Calculated properties

Compound, Symmetry, System, Functional, Remark, Result
orthorhombic CsYHgSe₃, Cmcm, (010)-oriented surface, "HSE06, as a correction to r2SCAN+rVV10", about 2.3 eV more on a face of like energy, ionisation energy by HSE06 3.36 eV; electron affinity by HSE06 at the most stable face 0.96 eV
orthorhombic ZnGa₂GeN₄, Pmn2₁, (110)-oriented surface, "HSE06, as a correction to r2SCAN+rVV10", -, ionisation energy by HSE06 6.49 eV; electron affinity by HSE06 at the most stable face 3.09 eV
GdV3O9, C2/c, (10-1) surface, "HSE06, as a correction to r2SCAN+rVV10", a learned potential puts a cut that couldn't be used 0.07 J/m² lower, ionisation energy by HSE06 9.83 eV; electron affinity by HSE06 at the most stable face 5.59 eV
CdSnAsP, I212121, (001) surface, "HSE06, as a correction to r2SCAN+rVV10", about 0.5 eV less on a face of like energy, ionisation energy by HSE06 5.30 eV; electron affinity by HSE06 at the most stable face 4.39 eV
Al8SiO14, Pmc21, "(100) surface, atoms: as cut", "HSE06, as a correction to r2SCAN", a learned potential puts a cut that couldn't be used 0.58 J/m² lower, ionisation energy by HSE06 6.41 eV; electron affinity by HSE06 1.29 eV
tetragonal Na₂SrSnSe₄, I4̄2m, "(110)-oriented surface, atoms: as cut", "HSE06, as a correction to r2SCAN+rVV10", -, ionisation energy by HSE06 4.02 eV; electron affinity by HSE06 1.11 eV
trigonal SrSiTeO₆, P312, (21̄1̄2)-oriented surface, "HSE06, as a correction to r2SCAN+rVV10", -, ionisation energy by HSE06 8.13 eV; electron affinity by HSE06 at the most stable face 2.40 eV
KNd2NbO6, P21/c, "(011) surface, against: TiO2", "HSE06, as a correction to r2SCAN+rVV10", about 0.7 eV more on a face of like energy; 4f levels left out, ionisation energy by HSE06 4.75 eV; electron affinity by HSE06 -0.49 eV
orthorhombic Sr₃LaZnRuO₈, Amm2, (010)-oriented surface, "HSE06, as a correction to r2SCAN+rVV10", a learned potential puts a cut that couldn't be used 0.14 J/m² lower; the crystal distorts in a learned potential, ionisation energy by HSE06 6.07 eV; electron affinity by HSE06 at the most stable face 3.50 eV
orthorhombic CsGdHgTe₃, Cmcm, (010)-oriented surface, "HSE06, as a correction to r2SCAN+rVV10", -, ionisation energy by HSE06 3.16 eV; electron affinity by HSE06 1.42 eV
trigonal NiAsO₃, P3̄1m, "(0001)-oriented surface, against: GaAs", "HSE06, as a correction to r2SCAN+U", -, ionisation energy by HSE06 6.34 eV; electron affinity by HSE06 2.97 eV
Cu2CdSnSeS3, Cm, (221) surface, "HSE06, as a correction to r2SCAN+rVV10", -, ionisation energy by HSE06 5.76 eV; electron affinity by HSE06 4.60 eV
tetragonal Cs₄TlBr₆, P4/mnc, (101)-oriented surface, "HSE06, as a correction to r2SCAN+rVV10", the crystal distorts in a learned potential, ionisation energy by HSE06 4.83 eV; electron affinity by HSE06 4.28 eV
orthorhombic Cu₂HgSiSeS₃, Pmn2₁, "(010)-oriented surface, against: water", "HSE06, as a correction to r2SCAN+rVV10", -, ionisation energy by HSE06 5.72 eV; electron affinity by HSE06 4.22 eV
BeGeP2, I-42d, (110) surface, "HSE06, as a correction to r2SCAN+rVV10", -, ionisation energy by HSE06 5.80 eV; electron affinity by HSE06 4.20 eV
hexagonal ordered InTe₀.₅Se₀.₅, P6̄m2, (0001)-oriented surface, "HSE06, as a correction to r2SCAN+rVV10", from the mean of two unlike faces, ionisation energy by HSE06 5.15 eV; electron affinity by HSE06 at the most stable face 4.44 eV
trigonal molybdenum sulfoselenide, P3̄m1, (0001)-oriented surface, "HSE06, as a correction to r2SCAN+rVV10", edges about 0.8 eV deeper on a face of like energy, ionisation energy by HSE06 4.70 eV; electron affinity by HSE06 3.68 eV
tetragonal barium tritelluride, P4̄2₁m, (110)-oriented surface, "HSE06, as a correction to r2SCAN+rVV10", -, ionisation energy by HSE06 3.62 eV; electron affinity by HSE06 2.12 eV
monoclinic SrYScTe₄, P2/m, (111)-oriented surface, "HSE06, as a correction to r2SCAN+rVV10", -, ionisation energy by HSE06 4.88 eV; electron affinity by HSE06 4.06 eV
trigonal Li₂TcF₆, P3̄1m, (101̄0)-oriented surface, "HSE06, as a correction to r2SCAN+rVV10", -, ionisation energy by HSE06 7.87 eV; electron affinity by HSE06 at the most stable face 3.38 eV
orthorhombic aluminium antimonate, Cmmm, (010)-oriented surface, "HSE06, as a correction to r2SCAN+rVV10", -, ionisation energy by HSE06 9.02 eV; electron affinity by HSE06 at the most stable face 5.19 eV
ilmenite-type manganese metagermanate, -, (0001)-oriented surface, "HSE06, as a correction to r2SCAN+U+rVV10", -, ionisation energy by HSE06 4.98 eV; electron affinity by HSE06 at the most stable face 1.40 eV
sinoite (disilicon dinitride oxide), -, "(110)-oriented surface, atoms: as cut", "HSE06, as a correction to r2SCAN", -, ionisation energy by HSE06 6.92 eV; electron affinity by HSE06 0.34 eV
monoclinic Ag₂CdGeSe₃S, Cm, (001)-oriented surface, "HSE06, as a correction to r2SCAN+rVV10", -, ionisation energy by HSE06 5.42 eV; electron affinity by HSE06 at the most stable face 4.30 eV
CsSmZnTe3, Cmcm, (010) surface, "HSE06, as a correction to r2SCAN+rVV10", 4f levels left out, ionisation energy by HSE06 3.16 eV; electron affinity by HSE06 at the most stable face 1.28 eV
monoclinic P₂Te₂O₉, Cc, (010)-oriented surface, "HSE06, as a correction to r2SCAN+rVV10", a learned potential puts a cut that couldn't be used 0.10 J/m² lower, ionisation energy by HSE06 9.01 eV; electron affinity by HSE06 at the most stable face 3.81 eV
schmitterite (uranyl tellurite), Pbcm, (100)-oriented surface, "HSE06, as a correction to r2SCAN+rVV10", the crystal distorts in a learned potential, ionisation energy by HSE06 7.13 eV; electron affinity by HSE06 at the most stable face 3.15 eV
CdInAsS, R3m, (11-20) surface, "HSE06, as a correction to r2SCAN+rVV10", -, ionisation energy by HSE06 5.42 eV; electron affinity by HSE06 at the most stable face 4.41 eV
monoclinic ZnSbO₂Cl, P2₁/m, (100)-oriented surface, "HSE06, as a correction to r2SCAN+rVV10", -, ionisation energy by HSE06 7.73 eV; electron affinity by HSE06 3.84 eV
monoclinic YMoN₃, C2/c, "(010)-oriented surface, atoms: as cut", "HSE06, as a correction to r2SCAN", -, ionisation energy by HSE06 5.99 eV; electron affinity by HSE06 2.98 eV
ilmenite-type cadmium metatitanate, -, (0001)-oriented surface, "HSE06, as a correction to r2SCAN+rVV10", about 1.0 eV more on a face of like energy, ionisation energy by HSE06 6.62 eV; electron affinity by HSE06 1.98 eV
BaPbO3, Imma, (101) surface, "HSE06, as a correction to r2SCAN+rVV10", from the mean of two faces 1.6 eV apart; about 1.6 eV more on a face of like energy; a learned potential puts a cut that couldn't be used 0.08 J/m² lower, ionisation energy by HSE06 5.32 eV; electron affinity by HSE06 at the most stable face 4.79 eV